At the r2SCAN+rVV10 level, the etch step (*Si)Ge(OH)3 + HF(g) → *SiH + GeF(OH)3(g) (HF breaking the last Ge-Si back bond) on (111) surface of silicon with every outermost atom terminated by a single hydrogen atom (1.15 nm² cell) (remark: not checked against measurements) shows an adsorption energy of the pre-reaction complex (negative if exothermic) of -0.62 eV, a ΔE_rxn with reactants and products at infinite separation of -0.03 eV, a reaction energy ΔE_r (free reactants to adsorbed products, desorption excluded) of -0.30 eV and a desorption energy of the gas-phase product of 0.27 eV.
At the ωB97M-V//ωB97X-D3(BJ) level, the gas-phase dissociative electron attachment e⁻ + In(allyl)3 → In(allyl)2⁻ + allyl (remark: not checked against measurements) shows a reaction threshold energy from thermochemistry at 0 K of 0.06 eV.
At the rev-vdW-DF2 level, CF2 adsorbate on the clean (0001) surface of ruthenium (coverage 0.99 per nm², intact) shows a shortest C-Ru bond length between adsorbate and surface of 2.07 Å.
According to r2SCAN, single hydrogen atom at an oxygen vacancy site in amorphous In-Ga-Zn oxide, cation ratio In:Ga:Zn = 5:1:6 (charge +1, with H bonded to In at 1.80 Å, Zn at 1.90 Å, and 2.42 Å from the nearest O) (remark: a learned potential made the glass; this method's wavenumbers just missed their lab check) has a frequency of the highest harmonic H mode of 1595 cm^-1 and a net atomic charge of H from Bader analysis of -0.41 e.
At the transition-state theory on optB88-vdW//r2SCAN+rVV10 level, the reaction C5H13O2Si* + H2O → C5H14O3Si + H* at a full inhibitor layer of trimethoxy(propyl)silane (bound by Si(nPr)(OMe)3 + H* → SiC5H13O2* + CH4O; 2.0 per nm²) on amorphous TiO2 with 4.1 OH/nm² (1.46 nm² cell, gas at 10 Pa) (remark: r2SCAN+rVV10 missed its lab check on layers' densities and losses; one patch of a glass that a learned potential made; the loss may only thin the layer; the reference surface relaxed to a lower form) shows a log₁₀ of the net reaction rate per surface site (s⁻¹) at 150 °C, side reactions ignored of -9.5, a log₁₀ of the net reaction rate per surface site (s⁻¹) at 250 °C, side reactions ignored of -7.2, a log₁₀ of the net reaction rate per surface site (s⁻¹) at 350 °C, side reactions ignored of -6.1 and a log₁₀ of the net reaction rate per surface site (s⁻¹) at 450 °C, side reactions ignored of -5.3.
At the HSE06 ΔSCF on r2SCAN+rVV10 geometries level, a Cl atom (in BCl2; bonded to B; accepting an H bond from O; one of 2 alike) of the adsorbed product of the step O-H* + BCl3 → O-BCl2* + HCl on hydroxylated α-Al2O3(0001) surface with 15.3 bridging OH groups per nm² (coverage 0.73 per nm²) (remark: its lab check passed, but had no case like this; the product may have lower forms) shows a Cl 2p3/2 binding energy (referenced to the vacuum level of the adsorbate-free surface, calibrated to one measured line) of 204.81 eV.
At the HSE06 level, Os on Ga's site in InGaZnO4 (space group P2/m) (Ga and Zn ordered in rows, charge +2, spin 1/2, about Cs symmetry, nucleus: Os with 5 O at 1.82 to 2.06 Å, part of the defect and with the most spin) shows a Voronoi spin population of the atom of 0.679 electrons, a N_s↑ − N_s↓ in the atom's PAW sphere of 0.036 electrons, a local p-channel spin population (PAW-sphere projection) of 0.004 electrons, an integrated d spin density inside the atomic PAW sphere of 0.686 electrons and a f-projected spin magnetization within the atom's PAW sphere of -0.005 electrons.
At the optB88-vdW//rev-vdW-DF2 level, the reaction MoO2F2(g) + 2 H2(g) + 2/3 NH3(g) → Mo(s) + 1/3 N2(g) + 2 H2O(g) + 2 HF(g) (remark: this method missed its lab check, putting depositions too far uphill) shows a ΔE_rxn (electronic) of 1.30 eV, a Gibbs free energy of reaction at 200 °C and 1 bar partial pressure of each gas of 1.06 eV, a Gibbs free energy of reaction at 300 °C and 1 bar partial pressure of each gas of 0.96 eV and a Gibbs free energy of reaction at 400 °C and 1 bar partial pressure of each gas of 0.85 eV.
At the a collision-limit estimate on ωB97M-V//PBE0-D3(BJ) level, the gas-phase reaction WCl5(thf) → WCl5 + THF (thf: tetrahydrofuran) (remark: not checked against measurements; spin-orbit coupling is treated only roughly) shows an upper-bound log10 k(p→∞) at 200 °C, with k in s⁻¹ of 8.0, an upper-bound log10 k(p→∞) at 300 °C, with k in s⁻¹ of 9.9 and an upper-bound log10 k(p→∞) at 400 °C, with k in s⁻¹ of 11.1.
At the r2SCAN + a wind-force scattering model level, the vacancy-mediated Ti self-diffusion jump in hexagonal Ti5Si3 (pentatitanium trisilicide) (space group P63/mcm, #193) (3.16 Å jump with fractional vector 0, 0.25, 0.5, from the 6g Ti site to an equivalent one) (remark: this method missed its lab check; may be far off, as the crystal has few carriers; rough, as the atom's moment jumps along the path; not relaxed in its magnetic state; its sign is often wrong in transition metals) shows a K (= Z*_w·ρ, j ∥ jump direction, negative along the electron flow) of 185 uOhm cm, an electromigration wind coefficient K, ρ × Z*_wind, with j ∥ c (negative = force in the direction of electron flow) of 128 uOhm cm and an electron wind force coefficient K, ρZ*_wind, for I ⊥ c axis (negative if the atom is driven along the electron flow) of 293 uOhm cm.
At the r2SCAN+rVV10 level, the reaction Si-C + HF → Si-F + H-C of one molecule with one Si-C bond in SiCO glass without hydrogen (carbon content 9 at.%, represented by Si42C10O64) (at one 1.97 Å bond picked for a low transition state, with the attacked Si bonded to 2 O and 2 C, and the leaving C to 4 Si at angles of 84°, 104° and 129° to the bond) (remark: this method missed its lab check on reaction energies; the glass is a bond-switching model) shows a reaction energy ΔE referenced to the isolated molecule and the bare glass, negative if favorable of -0.86 eV.
At the CCSD(T)//PBE0-D3(BJ) level, the gas-phase reaction La(OEt)3 + NH3 → La(NH2)(OEt)2 + EtOH (remark: not checked against measurements; the saddle lies below the separated products; the reactants first form a complex; the barrier from the reactants' complex may be much higher) shows an apparent enthalpy barrier of the single step at 298 K, relative to infinitely separated reactants of -8.7 kJ mol⁻¹.
According to HSE06-D3(BJ)//r2SCAN+rVV10, the reaction Sb(CH3)3(g) → Sb(CH3)2* + CH3* (dissociative adsorption) at two bonded surface atoms (bare Ge and bare Ge) on otherwise hydrogen-terminated Ge(110) surface (1.36 nm² cell) (remark: r2SCAN+rVV10 missed its lab check on barriers; a higher saddle may lie on the way) has an activation energy from the adsorbed state of 1.68 eV, a transition-state energy relative to the separated reactants of 0.24 eV and a ΔE‡_rev of 2.70 eV.
According to unimolecular rate theory on ωB97M-V//PBE0-D3(BJ), gaseous CH3CHCO (10 Pa in 100 Pa of N2) (remark: this method missed its lab check on main-group rates; faster routes may be missing; the fastest channel needs a change of spin, so may be far slower) has a log10 of an upper bound on the total one-step unimolecular decomposition rate in s⁻¹ at 100 °C of -25.7, a log10 of an upper bound on the total one-step unimolecular decomposition rate in s⁻¹ at 200 °C of -16.9, a log10 of an upper bound on the total one-step unimolecular decomposition rate in s⁻¹ at 300 °C of -11.2, a log10 of an upper bound on the total one-step unimolecular decomposition rate in s⁻¹ at 400 °C of -7.3 and a minimum possible temperature for the overall single-step unimolecular decomposition rate to reach 0.01 s⁻¹ of 625 °C.
At the LAK on r2SCAN geometries level, an O atom (bonded to 1 In, 1 Ga and 1 Zn; 3.12 Å from the defect) at an O vacancy (charge 0; the missing O was bonded to 1 In, 1 Ga and 1 Zn; nearest metals Zn at 1.5 Å, Ga at 1.6 Å, In at 2.5 Å, Ga at 3.1 Å and Ga at 3.1 Å) in a-In–Ga–Zn–O with cation ratio In:Ga:Zn = 1:3:2 (remark: such values missed their lab check; a learned potential made the glass) shows a C_Q (e²qQ/h) of ¹⁷O of 4.40 MHz.
At the binary-encounter-Bethe (BEB) theory on Hartree-Fock orbitals with an ωB97M-V threshold level, gaseous SiMe3(NHMe) (name: trimethyl(methylamino)silane) (remark: not checked against measurements) shows a σ_ion (total, electron impact, 10 eV) of 0.241 Å², a σ_ion (total, electron impact, 12 eV) of 0.628 Å², a σ_ion (total, electron impact, 15 eV) of 1.91 Å², a σ_ion (total, electron impact, 20 eV) of 5.83 Å², a σ_ion (total, electron impact, 30 eV) of 11.5 Å² and a σ_ion (total, electron impact, 50 eV) of 16.2 Å².
At the optB88-vdW//r2SCAN+rVV10 level, a full inhibitor layer of tris(dimethylamino)(methyl)silane (bound by SiMe(NMe2)3 + H* → SiC5H15N2* + C2H7N) on amorphous HfO2 with 6.7 OH/nm² (1.19 nm² cell, 1.7 molecules per nm²) (remark: r2SCAN+rVV10 missed its lab check on layers' densities and losses; one patch of a glass that a learned potential made; this layer may not form) shows an average reaction energy per molecule of -1.53 eV and a re-adsorption reaction energy of the least strongly bound molecule of -1.59 eV.
At the PBEsol + Boltzmann transport with a constant mean free path level, LuPdGa (space group Pnma) (r2SCAN structure, axes b < a < c) (remark: the same calculation in r2SCAN missed its lab check; a component's sign depends on the scattering that is assumed; may not be converged; so anisotropic that a polycrystal's value can lie far from the mean) shows an ordinary R_H (B ∥ a, B → 0, 295 K) of 0.098 ×10⁻¹⁰ m³/C, an ordinary Hall coefficient R_0 at 295 K in a weak field parallel to b (negative for electron-like carriers) of -0.497 ×10⁻¹⁰ m³/C, an ordinary Hall resistivity per unit field ρ_H/B at 295 K for weak B along c (negative for electron-like conduction) of -0.326 ×10⁻¹⁰ m³/C and an orientation-averaged normal Hall coefficient at 295 K (low field, negative for n-type conduction) of -0.242 ×10⁻¹⁰ m³/C.
According to r2SCAN + Boltzmann transport with a constant mean free path, monoclinic Li2N5Ta3 (space group C2/m, #12) (r2SCAN structure, axes b < c < a) (remark: not checked against measurements) has a transverse ordinary magnetoresistance Δρ/ρ_0 (three-axis mean, B × mean free path = 100 T·nm) of 2.1 %, a transverse ordinary magnetoresistance Δρ/ρ_0 (three-axis mean, B × mean free path = 1000 T·nm) of 51 %, a longitudinal Lorentz-force magnetoresistance Δρ/ρ_0 (three-axis mean, B × mean free path = 100 T nm) of 0.69 % and a longitudinal Lorentz-force magnetoresistance Δρ/ρ_0 (three-axis mean, B × mean free path = 1000 T nm) of 13 %.
According to B2GP-PLYP-D3(BJ)//ωB97X-D3(BJ), SiCl3⁻ formation from gaseous Co(SiCl3)(CO) by electron-induced ion-pair dissociation, leaving Co(CO)⁺ (remark: not checked against measurements) has a reaction threshold energy from thermochemistry at 0 K of 7.03 eV.
According to r2SCAN+rVV10//rev-vdW-DF2, the reaction Co(CH2CHCH2)(CO)* → Co(CH2CHCH2)* + CO* on Co(0001) (remark: this method puts whole depositions too far uphill) has a ΔE_rxn (species adsorbed separately) of 0.24 eV.
At the HSE06 level, the V_C–P_C center in 4H-carborundum (4H polytype, charge +2, spin 1/2, on the quasi-cubic site of C and the quasi-cubic site of C, about C1 symmetry, nucleus: Si with 3 C at 1.87 to 1.91 Å and 1 Si at 2.63 Å, 3.31 Å from the atom with the most spin) (remark: the isotropic part lacks core polarization) shows a ²⁹Si A-tensor principal component of least magnitude of -16.9 MHz, an intermediate-magnitude principal value of the ²⁹Si hyperfine tensor of -17.8 MHz and a largest-magnitude principal component of A(²⁹Si) of -43.2 MHz.
According to r2SCAN, Σ3 (441)/(225)[1-10] ATGB in fcc Au (remark: not checked against measurements) has an interfacial work of separation of 1.89 J/m2.
According to harmonic transition-state theory on RPBE//rev-vdW-DF2, the reaction CHNH* → HCN* + H* on Ni(111) has a log10 of the forward rate coefficient in s⁻¹ at 200 °C of 2.1, a log10 of the forward rate coefficient in s⁻¹ at 300 °C of 4.2, a log10 of the forward rate coefficient in s⁻¹ at 400 °C of 5.6 and a log10 of the backward rate constant in site⁻¹ s⁻¹ at 300 °C and unit coverages of 1.7.
At the r2SCAN-D4//ωB97X-D3(BJ) level, the gas-phase dissociative electron attachment e⁻ + SiMe2I2 → SiMe2I⁻ + I (remark: not checked against measurements) shows a reaction threshold energy from thermochemistry at 0 K of 1.57 eV.
According to PBEsol, P at the coherent interface of Rh(111) with Ru(0001) (one solute atom per 0.75 nm², matched at 1:1 surface cells, rotated by 0°, Ru strained by -0.6% and -0.6%) (remark: not checked against measurements; an idealized interface, with no sites tried inside the Ru) has a segregation energy at the most stable site, relative to a substitutional site in bulk Rh (negative = favorable segregation) of -0.02 eV.
At the LDA on r2SCAN geometries level, the growth-type intrinsic stacking fault (I1) on (0001) in hexagonal AlN (aluminium nitride) (space group P63mc, #186) (under 2% tensile biaxial strain in the plane) shows a change in electron potential energy across the fault in the direction of the cation face of -0.355 eV.
At the r2SCAN+rVV10 level, the reaction H* + H* → H2(g) (recombinative desorption) at neighbouring atoms of two dimers in one row (Si-H and Si-H) on otherwise clean 1 ML Si/Ge(001)-(2×1) (2.56 nm² cell) (remark: not checked against measurements; a bare dimer is flat rather than buckled in some state; a state with two lone dangling bonds may have a lower, spin-polarized form) shows a reaction energy to the separated products of 1.98 eV and a reaction energy, final state = products on the surface before desorption of 2.07 eV.
According to rev-vdW-DF2, the CH3CH2CH2C adsorbate on the Si termination of hexagonal MoSi2(10-11) has a minimum adsorbate–surface C–Si distance of 1.89 Å, a minimum adsorbate–surface C–Mo distance of 2.21 Å and a longest intra-adsorbate C-C bond length of 1.54 Å.
According to r2SCAN, Ir-site P at the (111) ISF in cubic Ir (iridium) (space group Fm-3m, #225) (remark: this method missed its lab check; a lower structure may be missing) has a change in fault energy per 1% of sites, estimated for a dilute random solid solution of -24.3 mJ/m².
At the HSE06 level, V_N in α-gallium(III) nitride (charge 0, spin 1/2, about Cs symmetry, nucleus: Ga with 3 N at 1.95 to 2.00 Å, 3.16 Å from the atom with the most spin, mean of 2 alike) (remark: the isotropic part lacks core polarization) shows a ⁶⁹Ga A-tensor eigenvalue of least magnitude of 678 MHz, an intermediate-magnitude principal value of the ⁶⁹Ga hyperfine tensor of 679 MHz and a ⁶⁹Ga A-tensor eigenvalue of largest magnitude of 774 MHz.
At the RPBE-D3(0) on r2SCAN+rVV10 geometries level, one S atom on free-standing pristine monolayer h-BN (remark: barely checked against measurements) shows an E_b (most stable site, vs. free atom, positive when bound) of 0.72 eV.